Simulation summary

* isolated Ni adatom on monolayer WSe2 under 3% biaxial tensile strain: r²SCAN+rVV10 (remark: the adatom is metastable, as it's lower once it enters or rearranges the surface) distance to the nearest Se atom (at its lowest site) 2.23 Å, height above the clean surface's outermost atom (at its lowest site) 0.91 Å, Bader charge (at its lowest site) 0.22 e, magnitude of its Hirshfeld spin moment (at its lowest site) 0.00 μB